Q: What does LDA give for ordered Sr$_{0.5}$Ca$_{0.5}$O$_{2}$ (C2)?
A: The polycrystalline shear modulus in the Voigt-Reuss-Hill approximation is 42.45 GPa, the VRH Young's modulus is 111.3 GPa, the isotropic Poisson ratio (VRH) is 0.311, the longitudinal acoustic velocity (polycrystalline average) is 6.197 km/s and the aggregate shear-wave velocity V$_{S}$ is 3.243 km/s.

Q: What does PET-OMAD-S (machine-learned potential) give for SrMgAg$_{2}$Zn$_{2}$ (P-3m1)?
A: The polycrystalline shear modulus in the Voigt-Reuss-Hill approximation is 24.07 GPa, the VRH Young's modulus is 62.50 GPa, the c$_{11}$ is 106.8 GPa, the c$_{12}$ is 50.16 GPa, the c$_{13}$ is 27.64 GPa and the c$_{33}$ is 64.61 GPa.

Q: What does PET-MAD-S 1.6 (machine-learned potential) give for Cs$_{2}$BrClF$_{4}$ (P2/m)?
A: The polycrystalline shear modulus in the Voigt-Reuss-Hill approximation is 6.56 GPa, the VRH Young's modulus is 16.95 GPa, the max. Γ phonon freq. (computed cell) is 465.6 cm^-1, the alloy formation enthalpy from the Pnnm parent compounds CsClF$_{2}$ and CsBrF$_{2}$ is 1.590 meV per atom, the isotropic Poisson ratio (VRH) is 0.292 and the longitudinal acoustic velocity (polycrystalline average) is 2.532 km/s.

Task: estimate the EAM (force field) result for MoNi3 (Pm-3n).
Answer: polycrystalline shear modulus in the Voigt-Reuss-Hill approximation 26.74 GPa, VRH Young's modulus 75.74 GPa, c$_{11}$ 288.3 GPa, c$_{12}$ 81.92 GPa, c$_{44}$ 5.53 GPa and isotropic Poisson ratio (VRH) 0.416